Computed values

MoSeTe (R3m), atomically thin sheet, 2 ML | PBE+D3(BJ) (remark: doubtful) | E_vac − E_VBM 5.36 eV
Cd2HgS2Se (P3m1), (11-20) surface, 6.4 Å film | PBE | E_vac − E_VBM 5.72 eV
Bi₂Sb₂Se₃Te₃ (Cm), (010) surface, d_slab = 4.2 Å | PBE+D3 | E_vac − E_VBM 5.08 eV
PbSiC2 (P3m1), (11-20) surface, 3.4 Å film | rSCAN | E_vac − E_VBM 5.02 eV
GaS (P6̄m2), atomically thin sheet, 4 ML | HSE06@PBE | E_vac − E_VBM 6.17 eV [observed: GaS (P63/mmc): ionisation energy 6.5 eV]
CaCdF₄ (C2/m), (100) surface, d_slab = 12.5 Å | HSE06@PBE | E_vac − E_VBM 9.70 eV
BiAsO4 (I41/a), (001) surface, 5.8 Å film | BLYP | E_vac − E_VBM 7.08 eV
CuBiOTe (P4/nmm), (100) surface, 10.0 Å film | r²SCAN | E_vac − E_VBM 3.94 eV
wurtzite CdS (P63mc), (11-20) surface, 4.2 Å film | PBE | E_vac − E_VBM 6.17 eV [observed: CdS (P63mc): ionisation energy 7.21 eV]
α-NaO₃V, (001) surface, d_slab = 11.1 Å | PBE | E_vac − E_VBM 6.61 eV
rutile-type O₂Zr, (100) surface, d_slab = 9.7 Å | LDA | E_vac − E_VBM 7.82 eV
berndtite (S₂Sn) (P3̄m1), atomically thin sheet, 2 ML | PBE+D3(BJ) | E_vac − E_VBM 6.73 eV [observed: S2Sn (P-3m1): ionisation energy 6.44 eV (single crystal, 300 K, slight surface contamination, possible band bending, XPS)]
rhombohedral CdO₃Sn, (112̄0) surface, d_slab = 11.0 Å | PBEsol | E_vac − E_VBM 6.89 eV
N₂SnZn (Pca2₁), (100) surface, d_slab = 8.9 Å | PBE | E_vac − E_VBM 5.00 eV
La4N3H3 (P2/m), (100) surface, 18.0 Å film | PBEsol | E_vac − E_VBM 3.81 eV
Li2TaNbO6 (Amm2), (010) surface, 9.8 Å film | PBE | E_vac − E_VBM 7.65 eV
In3Al2P3As2 (R3m), (11-20) surface, 8.3 Å film | WC | E_vac − E_VBM 5.20 eV
LuO₃Y (P3m1), (112̄0) surface, d_slab = 7.3 Å | HSE06@PBE | E_vac − E_VBM 5.79 eV
InLuO₃ (R3̄), (0001) surface, d_slab = 9.8 Å | r2SCAN+D3(BJ) | E_vac − E_VBM 3.90 eV
α-cristobalite GeO2 (P41212), (100) surface, 10.0 Å film | PBE0@PBE | E_vac − E_VBM 10.08 eV
HfO2 (P42/nmc), (100) surface, 5.3 Å film | LDA | E_vac − E_VBM 4.83 eV
wurtzite ZnS (P63mc), (11-20) surface, 5.8 Å film | LDA | E_vac − E_VBM 6.48 eV [observed: ZnS (phase not stated): ionisation energy 7.5 eV]
BaGaLaO₄ (I4mm), (100) surface, d_slab = 9.9 Å | PBE | E_vac − E_VBM 4.36 eV
Cd₂ClP₃ (C2/c), (001) surface, d_slab = 3.8 Å | PBE | E_vac − E_VBM 5.02 eV